{"formula": "Ba3Sr2Sn4O13", "sg": "Cmcm", "case": "(100) surface, slab: large", "xc": "the study of adsorption in HSE06+D4 (starting from r2SCAN+rVV10's structures)", "adsorption energy of CO by HSE06+D4 [eV]": -0.83}
{"formula": "Sc2Ru3RhAl4", "sg": "P4mm", "xc": "DFT (r2SCAN)", "shear modulus [GPa]": 88, "Young's modulus [GPa]": 224}